Crystal, Method, Remark, Result
adjacent Nb_W–C_S complex in free-standing monolayer 2H-WS2, r²SCAN+rVV10, "a lower bound, as the guest's own compounds aren't counted; not checked against measurements", "formation energy when neutral (W-rich, with Nb from bcc Nb and C from graphite) 1.94 eV; formation energy when neutral (S-rich, with Nb from bcc Nb and C from graphite) 0.66 eV"
an adatom of In on free-standing monolayer GaSe, HSE06 hybrid DFT, not checked against measurements, neutral-state formation energy with the In chemical potential set to elemental solid In 1.75 eV
F_S defect in freestanding single-layer 2H-MoS2 at +2% biaxial strain, HSE06 hybrid DFT, not checked against measurements, charge-neutral formation energy with respect to F2 gas and α-sulfur -0.31 eV
two adjacent substitutional C atoms on Se sites within the same Se layer of suspended single-layer 2H-WSe2, r²SCAN+rVV10, not checked against measurements, formation energy when neutral (from graphite and solid Se) 6.18 eV
free-standing 2H-MoSe2 ML with Cr at one Mo site and an H atom adsorbed beside it, HSE06 hybrid DFT, the same atoms are lower as another defect; a hybrid suits the metal reservoir poorly; not checked against measurements, "formation energy when neutral (from bcc Cr, H2 gas and bcc Mo) 2.22 eV"
vanadium on Zr's site in free-standing monolayer ZrNCl (β), r²SCAN+rVV10, not checked against measurements, formation energy when neutral (from bcc V and hcp Zr) 3.31 eV
In on P's site in free-standing monolayer phosphorene, HSE06 hybrid DFT, not checked against measurements, "formation energy when neutral (from solid In and black P) 0.92 eV; neutral-defect formation energy (μ_P from the host monolayer, other species from elemental references) 0.93 eV"
Ru_Te point defect in suspended monolayer 2H-MoTe2, rev-vdW-DF2, "a lower bound, as the guest's own compounds aren't counted; not checked against measurements", "neutral defect formation energy under Mo-rich conditions, with μ_Ru referenced to hcp Ru 3.22 eV; neutral defect formation energy under Te-rich conditions, with μ_Ru referenced to hcp Ru 3.49 eV"
rhenium atom replacing indium in a free-standing InSe monolayer, rev-vdW-DF2, "a lower bound, as the guest's own compounds aren't counted; not checked against measurements", "neutral defect formation energy under In-rich conditions, with μ_Re referenced to hcp Re 3.88 eV; neutral defect formation energy under Se-rich conditions, with μ_Re referenced to hcp Re 2.99 eV"
free-standing 1T-ZrSe2 monolayer with Co at the Zr site, r²SCAN+rVV10, "depends on the cell's size; a carrier spreads over the cell; a lower bound, as the guest's own compounds aren't counted; not checked against measurements", "neutral defect formation energy under Zr-rich conditions, with μ_Co referenced to hcp Co 5.15 eV; neutral defect formation energy under Se-rich conditions, with μ_Co referenced to hcp Co 0.66 eV"
free-standing 1T-SnS2 monolayer with Ni at the S site, rev-vdW-DF2, "the same atoms are lower as another defect; a lower bound, as the guest's own compounds aren't counted; not checked against measurements", "formation energy of the neutral defect, Sn-rich, relative to face-centred cubic Ni 1.71 eV; formation energy of the neutral defect, S-rich, relative to face-centred cubic Ni 2.26 eV"
F on S's site in free-standing monolayer PdS2 (pentagonal), r²SCAN+rVV10, "a lower bound, as the guest's own compounds aren't counted; not checked against measurements", neutral dopant formation energy in S-rich conditions with F2(g) as the F reference -0.75 eV; neutral dopant formation energy in Pd-rich conditions with F2(g) as the F reference -1.07 eV